Simulation summary

Calculations on AgCu2AsS4 in I-42m with PET-OMAD-S (machine-learned potential) yield an enthalpy of formation of -0.2 eV/atom.